DFT results

## AgCd2GaS4 in I-42m
r²SCAN+rVV10 results
density: 4.77 g/cm³
energy above competing phases: 1 meV/atom
cohesive energy: 3.35 eV/atom
experiment: AgCd2GaS4 (orthorhombic): density = 4.7557 g/cm³ (X-ray density from lattice parameters)

## cerium hafnium oxide CeHf₃O₈ in P1
HSE06 hybrid DFT results
calculated band gap: 3.67 eV

## BiSb₇Te₁₂ in C2/m
r2SCAN meta-GGA results
volume: 34.5 Å³ per atom

## Pb₄ZnTiNb₂O₁₂ in Pm, neutral missing oxygen atom (VO), under oxygen-rich conditions
r2SCAN meta-GGA results
formation energy: 3.73 eV